Simulation summary

a-HfO2 with a surface OH coverage of 6.7 per nm², (cyclopentadienyl)tris(dimethylamido)hafnium adsorbed on a full inhibitor layer of ethanethiol (bound by EtSH + OH* → C2H5S* + H2O; 3.3 per nm²), simulation cell cross-section 1.19 nm² by transition-state theory on rev-vdW-DF2//r2SCAN+rVV10 (remark: not checked against measurements; one patch of a glass that a learned potential made; with estimated vibrations) -> Arrhenius activation energy of molecular desorption (250 °C) 0.66 eV, log10 of the rate constant of molecular desorption in s⁻¹ (150 °C) 11.2, log10 of the rate constant of molecular desorption in s⁻¹ (250 °C) 12.7
a-SiO2 with a surface OH coverage of 4.1 per nm², MoO2Cl2 adsorbed on a full inhibitor layer of methanesulfonic acid (bound by MeSO3H + OH* → CH3SO3* + H2O; 3.4 per nm²), less one molecule per cell,, simulation cell cross-section 1.45 nm² by transition-state theory on rev-vdW-DF2//r2SCAN+rVV10 (remark: not checked against measurements; one patch of a glass that a learned potential made; the slab has a lower form; with estimated vibrations) -> Arrhenius activation energy of molecular desorption (400 °C) 0.45 eV, log10 of the rate constant of molecular desorption in s⁻¹ (250 °C) 12.1, log10 of the rate constant of molecular desorption in s⁻¹ (400 °C) 13.1
H-terminated Si(100)-(2×1), one H per surface dimer atom, MoO2Cl2 adsorbed on a full inhibitor layer of butylphosphonic acid (bound by BuPO3H2 + H* → PC4H10O3* + H2; 5.1 per nm²), less one molecule per cell,, simulation cell cross-section 1.18 nm² by transition-state theory on rev-vdW-DF2//r2SCAN+rVV10 (remark: not checked against measurements; with estimated vibrations) -> Arrhenius activation energy of molecular desorption (400 °C) 0.59 eV, log10 of the rate constant of molecular desorption in s⁻¹ (250 °C) 11.7, log10 of the rate constant of molecular desorption in s⁻¹ (400 °C) 13.0
a-Ta2O5 with a surface OH coverage of 4.7 per nm², (benzene)(1,3-cyclohexadiene)ruthenium adsorbed, simulation cell cross-section 1.27 nm² by transition-state theory on r2SCAN+rVV10 (remark: not checked against measurements; one patch of a glass that a learned potential made; the slab has a lower form) -> Arrhenius activation energy of molecular desorption (250 °C) 1.12 eV, log10 of the prefactor of molecular desorption in s⁻¹ (250 °C) 18.1, log10 of the rate constant of molecular desorption in s⁻¹ (150 °C) 4.8, log10 of the rate constant of molecular desorption in s⁻¹ (250 °C) 7.4, log10 of the rate constant of molecular desorption in s⁻¹ (350 °C) 9.1, log10 of the rate constant of molecular desorption in s⁻¹ (450 °C) 10.3
NH-functionalized TiN(111) with all sites of the next N plane taken by NH, MoO2Cl2 adsorbed, simulation cell cross-section 0.93 nm² by transition-state theory on r2SCAN+rVV10 (remark: not checked against measurements; crowded by its periodic images; the adsorbed molecule is an ion) -> Arrhenius activation energy of molecular desorption (250 °C) 1.05 eV, log10 of the prefactor of molecular desorption in s⁻¹ (250 °C) 16.1, log10 of the rate constant of molecular desorption in s⁻¹ (150 °C) 3.6, log10 of the rate constant of molecular desorption in s⁻¹ (250 °C) 6.0, log10 of the rate constant of molecular desorption in s⁻¹ (350 °C) 7.6, log10 of the rate constant of molecular desorption in s⁻¹ (450 °C) 8.7
amorphous Si3N4 with 4.3 NH2 and 4.3 NH per nm², MoO2Cl2 adsorbed on a full inhibitor layer of 1,2,4-triazole (bound by triazole + NH2* → C2H2N3* + NH3; 3.4 per nm²), less one molecule per cell,, 1.16 nm² cell by transition-state theory on optB88-vdW//r2SCAN+rVV10 (remark: not checked against measurements; one patch of a glass that a learned potential made; the slab has a lower form; with estimated vibrations) -> Arrhenius activation energy of molecular desorption (400 °C) 1.45 eV, log10 of the rate constant of molecular desorption in s⁻¹ (250 °C) 4.2, log10 of the rate constant of molecular desorption in s⁻¹ (400 °C) 7.3, log10 of the rate constant of molecular desorption in s⁻¹ (550 °C) 9.3
a-Al2O3 with a surface OH coverage of 7.2 per nm², phenylphosphonic acid adsorbed, simulation cell cross-section 1.11 nm² by transition-state theory on ωB97M-V//r2SCAN+rVV10 (remark: not checked against measurements; includes a surface proton's move; one patch of a glass that a learned potential made; the slab has a lower form) -> Arrhenius activation energy of molecular desorption (250 °C) 2.42 eV, log10 of the rate constant of molecular desorption in s⁻¹ (150 °C) -8.4, log10 of the rate constant of molecular desorption in s⁻¹ (250 °C) -2.8, log10 of the rate constant of molecular desorption in s⁻¹ (350 °C) 0.9, log10 of the rate constant of molecular desorption in s⁻¹ (450 °C) 3.6
clean (0001) surface of ruthenium, trichloro(cyclopentadienyl)hafnium adsorbed on a full inhibitor layer of aniline (bound by aniline → C6H6N* + ½ H2; 1.9 per nm²), simulation cell cross-section 1.57 nm² by transition-state theory on r2SCAN+rVV10 (remark: not checked against measurements; with estimated vibrations) -> Arrhenius activation energy of molecular desorption (250 °C) 2.52 eV, log10 of the prefactor of molecular desorption in s⁻¹ (250 °C) 19.1, log10 of the rate constant of molecular desorption in s⁻¹ (150 °C) -10.9, log10 of the rate constant of molecular desorption in s⁻¹ (250 °C) -5.2, log10 of the rate constant of molecular desorption in s⁻¹ (350 °C) -1.3
clean (111) surface of copper, MoO2Cl2 adsorbed, simulation cell cross-section 0.88 nm² by transition-state theory on r2SCAN+rVV10 -> Arrhenius activation energy of molecular desorption (250 °C) 1.35 eV, log10 of the prefactor of molecular desorption in s⁻¹ (250 °C) 16.7, log10 of the rate constant of molecular desorption in s⁻¹ (150 °C) 0.6, log10 of the rate constant of molecular desorption in s⁻¹ (250 °C) 3.7, log10 of the rate constant of molecular desorption in s⁻¹ (350 °C) 5.8, log10 of the rate constant of molecular desorption in s⁻¹ (450 °C) 7.2
amorphous MoO3 with 4.1 OH per nm² (a model of molybdenum's native oxide), tetraisopropoxohafnium adsorbed, 1.46 nm² cell by transition-state theory on r2SCAN+rVV10 (remark: not checked against measurements; includes a rearrangement of the surface; one patch of a glass that a learned potential made) -> Arrhenius activation energy of molecular desorption (250 °C) 1.89 eV, log10 of the prefactor of molecular desorption in s⁻¹ (250 °C) 21.7, log10 of the rate constant of molecular desorption in s⁻¹ (150 °C) -0.7, log10 of the rate constant of molecular desorption in s⁻¹ (250 °C) 3.6, log10 of the rate constant of molecular desorption in s⁻¹ (350 °C) 6.5, log10 of the rate constant of molecular desorption in s⁻¹ (450 °C) 8.5
pristine Ge(100) with tilted dimers in a p(2×2) arrangement, SiCl4 adsorbed, simulation cell cross-section 1.28 nm² by transition-state theory on HSE06-D3(BJ)//r2SCAN+rVV10 (remark: not checked against measurements) -> Arrhenius activation energy of molecular desorption (250 °C) 0.52 eV, log10 of the rate constant of molecular desorption in s⁻¹ (150 °C) 9.3, log10 of the rate constant of molecular desorption in s⁻¹ (250 °C) 10.5, log10 of the rate constant of molecular desorption in s⁻¹ (350 °C) 11.3, log10 of the rate constant of molecular desorption in s⁻¹ (450 °C) 11.9
clean (110) surface of tungsten, bis(ethylcyclopentadienyl)ruthenium adsorbed on a full inhibitor layer of (dimethylamino)trimethylsilane (bound by SiMe3(NMe2) → SiC5H14N* + ½ H2; 2.0 per nm²), simulation cell cross-section 1.48 nm² by transition-state theory on optB88-vdW//r2SCAN+rVV10 (remark: not checked against measurements; with estimated vibrations) -> Arrhenius activation energy of molecular desorption (250 °C) 0.76 eV, log10 of the rate constant of molecular desorption in s⁻¹ (150 °C) 9.2, log10 of the rate constant of molecular desorption in s⁻¹ (250 °C) 11.0, log10 of the rate constant of molecular desorption in s⁻¹ (350 °C) 12.1
bare Mo(110), butanoic acid adsorbed, 1.12 nm² cell by transition-state theory on optB88-vdW//r2SCAN+rVV10 (remark: not checked against measurements) -> Arrhenius activation energy of molecular desorption (250 °C) 1.81 eV, log10 of the rate constant of molecular desorption in s⁻¹ (150 °C) -3.2, log10 of the rate constant of molecular desorption in s⁻¹ (250 °C) 1.0, log10 of the rate constant of molecular desorption in s⁻¹ (350 °C) 3.8, log10 of the rate constant of molecular desorption in s⁻¹ (450 °C) 5.8
(0001) surface of wurtzite CoO bearing 5.7 bridging OH groups per square nanometre, representing cobalt native oxide, (cyclopentadienyl)trimethoxohafnium adsorbed, simulation cell cross-section 1.40 nm² by transition-state theory on r2SCAN+rVV10 (remark: not checked against measurements; includes a rearrangement of the surface) -> Arrhenius activation energy of molecular desorption (250 °C) 2.15 eV, log10 of the prefactor of molecular desorption in s⁻¹ (250 °C) 23.6, log10 of the rate constant of molecular desorption in s⁻¹ (150 °C) -2.0, log10 of the rate constant of molecular desorption in s⁻¹ (250 °C) 2.9, log10 of the rate constant of molecular desorption in s⁻¹ (350 °C) 6.2, log10 of the rate constant of molecular desorption in s⁻¹ (450 °C) 8.6
model native oxide of Cu: Cu2O(100), bridging OH coverage 5.6 per nm², tricarbonyl(trimethylenemethane)ruthenium adsorbed on a full inhibitor layer of bis(dimethylamino)dimethylsilane (bound by SiMe2(NMe2)2 + H* → SiC4H12N* + C2H7N; 1.4 per nm²), less one molecule per cell,, simulation cell cross-section 1.43 nm² by transition-state theory on HSE06-D3(BJ)//r2SCAN+rVV10 (remark: not checked against measurements; with estimated vibrations) -> Arrhenius activation energy of molecular desorption (250 °C) 0.66 eV, log10 of the rate constant of molecular desorption in s⁻¹ (150 °C) 9.6, log10 of the rate constant of molecular desorption in s⁻¹ (250 °C) 11.2, log10 of the rate constant of molecular desorption in s⁻¹ (350 °C) 12.2
unpassivated (010)-oriented NiSi (Pnma axes, with b the smallest lattice constant), HfCl4 adsorbed on a full inhibitor layer of butanethiol (bound by BuSH → C4H9S* + H*; 4.4 per nm²), less one molecule per cell,, simulation cell cross-section 1.13 nm² by transition-state theory on optB88-vdW//r2SCAN+rVV10 (remark: not checked against measurements; the reference layer relaxed to a lower form; the slab has a lower form; with estimated vibrations) -> Arrhenius activation energy of molecular desorption (250 °C) 1.28 eV, log10 of the rate constant of molecular desorption in s⁻¹ (150 °C) 2.7, log10 of the rate constant of molecular desorption in s⁻¹ (250 °C) 5.6, log10 of the rate constant of molecular desorption in s⁻¹ (350 °C) 7.6